Q: What does r2SCAN+rVV10 give for (Mg, Zr)-codoped w-GaN with Mg on 8.33% and Zr on 8.33% of cation sites (0 GPa, one Ga40Mg4Zr4N48 quasirandom supercell, spatially uniform +P to −P switching through P6_3/mmc) (remark: not checked against measurements)?
A: The switching barrier Eb is 339.0 meV per formula unit, the energy difference between the reversed and initial states at fixed dopant positions is 2.9 meV per formula unit and the Ps = ΔP/2 along the c axis is 125.9 μC/cm2.